DFT results

Zr5Ru4Ni (P4/mmm), (101) surface, 9.5 Å film by HISS → E_vac − EF 3.57 eV
AuPtCa4, (101) slab, parent-cubic {111} orientation, thickness of about 12 Å, with replacement of the outermost calcium by magnesium by HSE → E_vac − EF 3.72 eV
Zn3CuSc3Si2(10-10) surface (P-62m), thickness t = 22.1 Å by GGA-PBEsol → E_vac − EF 3.47 eV
Ni9Ti2Zr(0001) surface (R-3m), thickness t = 18.7 Å by HSE → E_vac − EF 4.84 eV
WTaSi4(110) surface (P4/mmm), thickness t = 11.4 Å by LDA → E_vac − EF 4.48 eV
Zn5Ir2La5(100) surface (C2/m), thickness t = 17.2 Å by HSE → E_vac − EF 2.58 eV
Zr2Rh2In (P4/mbm), (100) surface, 11.2 Å film by GGA-PBEsol → E_vac − EF 3.68 eV
Al2NiPd3Zr2(11-20) surface (P3m1), thickness t = 8.4 Å by SOGGA → E_vac − EF 4.31 eV
TiHf2Se6, 2D slab by GGA-PBEsol → E_vac − EF 5.26 eV
Y6Au5Sn (Cmmm), (010) surface, 15.2 Å film by r2SCAN+D3(BJ) → E_vac − EF 3.42 eV
In2CuPd3(110) surface (P4/mmm), thickness t = 9.2 Å by r2SCAN+SOC → E_vac − EF 4.61 eV
HfTaSe (P4/nmm), sheet, 1 layer by HSE06+D3(BJ) → E_vac − EF 4.01 eV
In3NiLa3Ge2(10-10) surface (P-62m), thickness t = 6.5 Å by optPBE-vdW → E_vac − EF 3.24 eV
Y5AuTe4 (I4/m), (001) surface, 9.1 Å film by r²SCAN → E_vac − EF 3.18 eV
Cu3La2Si(10-10) surface (P63/mmc), thickness t = 9.5 Å by r2SCAN+rVV10 → E_vac − EF 2.52 eV
USb (Fm-3m), (001) surface, 15.2 Å film by PBEsol+SOC → E_vac − EF 3.86 eV
Al4CuCoRu2, (110) slab, around 8 Å in thickness by r²SCAN (remark: doubtful) → E_vac − EF 4.80 eV
GaAl2PAs2 (Immm), (001) surface, 22.7 Å film by v2-sregTM → E_vac − EF 4.72 eV
TaTe5 (Cmcm), sheet, 2 layers by rVV10 (remark: doubtful) → E_vac − EF 4.34 eV
PtB (P-3m1), (10-10) surface, 15.9 Å film by r²SCAN (remark: doubtful) → E_vac − EF 5.47 eV
Ga2Ni3Sc(10-10) surface (P63/mmc), thickness t = 3.5 Å by SCAN+rVV10 → E_vac − EF 4.48 eV
Ta7Nb (I4/mmm), (100) surface, 7.0 Å film by LDA → E_vac − EF 4.54 eV
gamma-manganese dioxide(001) surface (C2/m), thickness t = 19.6 Å by GGA-PBEsol (remark: not the ground state; doubtful) → E_vac − EF 6.70 eV [measured: MnO2 (β, P42/mnm): work function = 5.38 eV (pyrolytic, n-type, high vacuum after heat treatment)]
Pd8Pt3Mg2(010) surface (P-1), thickness t = 17.7 Å by HSE → E_vac − EF 4.45 eV